[rVV10] Ta2Se (P4/nmm, tetragonal), substitutional Pt impurity at the Ta site (13-fold site), 1 in 16: DOS within ~0.4 eV of E_F = 0.539 states/eV per atom
[WC] Fe2O3 (R-3c, rhombohedral), substitutional W impurity at the Fe site, 1 in 16: DOS within ~0.4 eV of E_F = 0.699 states/eV per atom, spin polarization P close to the Fermi level = -41.87 %, cell spin magnetic moment = 34.4 Bohr magnetons, largest on-site spin moment = 3.472 Bohr magnetons
[LDA] Cr4Sn (I4/m, tetragonal): DOS within ~0.4 eV of E_F = 0.799 states/eV per atom
[PBEsol] CrRhPt14 (P4/mmm), neutral Pt vacancy (site 3 of 5), 32-atom cell: DOS within ~0.4 eV of E_F = 1.389 states/eV per atom, spin polarization P close to the Fermi level = 13.04 %, largest on-site spin moment = 2.549 Bohr magnetons